First-principles data

[r²SCAN] AuHg2I in P6/mmm: magnetization M = 0.00 μB per atom
[r²SCAN] RhSn4 in I41/acd: formation energy per atom = -0.20 eV atom⁻¹
[r²SCAN+rVV10] chromium(III) arsenite in P6322: largest local moment = 2.32 μ_B, magnetization = 0.00 T, energy of the lowest non-ferromagnetic order relative to the ferromagnetic state = -144 meV per magnetic atom
[r²SCAN+rVV10] LiCaC2N in R3m: volumetric mass density = 2.24 g/cc, cohesive energy = 5.34 eV atom⁻¹